Simulation summary

dysprosium platinum germanide (DyPt2Ge2) (I4/mmm) was studied in DFT (r2SCAN) (remark: 4f moments left out), where its net moment equals 0.00 μB/atom.

Within DFT (r2SCAN), a neutral N monovacancy (V(N)) in hafnium nitride (Hf4N5) (I4/m) is found to have a change of the net moment by a vacancy of 0.00 μB.

The (20-21) facet of cobalt silicide (Co3Si) (P63/mmc) was studied in DFT (r2SCAN), where its work function equals 4.58 eV.

copper gallium aluminum oxide (Cu2GaAlO4) (P2/m) was studied in DFT (r2SCAN), where its bulk modulus equals 182 GPa.

A Sn dopant on a Se site (Sn(Se)) in beta-indium(II) selenide was studied in the study of a defect (r2SCAN+rVV10, against HSE06's band edges), where its defect's formation energy in mid-gap, under the growth that favours it equals 1.83 eV.

Within DFT (r2SCAN), lithium barium tin sulfide (Li2BaSnS4) (I-42m) is found to have a net moment of 0.00 μB/atom.

Within DFT (r2SCAN), interstitial C in alpha-Si3N4 (P31c) (remark: with the framework broken) is found to have a binding energy of one added C atom of -6.23 eV.

Within DFT (r2SCAN), intermetallic La3AlSn3 (C2/m) is found to have a largest atomic moment of 0.13 μB, a magnetisation of 0.03 T and a size of the spin polarisation at Fermi level of 3 %.

Sr2MnTiO6 (Fm-3m) (face: (1 0 0)) was studied in DFT (r2SCAN), where its surface energy of the lowest termination of (100) equals 0.87 J/m².

Within r2SCAN+rVV10, the (11-20) facet of hafnium telluride (Hf2Te3) (R-3) is found to have a work function of 4.58 eV.

Within hybrid DFT (HSE06), palladium indium nitride (PdIn26N27) (F-43m) is found to have a calculated band gap of 0.34 eV.

Within DFT (r2SCAN), the (111) surface of Ca6ZrO8 (Fm-3m) is found to have a surface energy of 1.58 J/m2.